Calculated properties

CH3O on O-precovered Mo(110) (8.0 O/nm²), 1.12 nm² cell; rev-vdW-DF2; d(O_ads–Mo_surf), shortest: 2.11 Å; C–H bond distance in the adsorbate: 1.10 Å; C–O bond distance in the adsorbate: 1.45 Å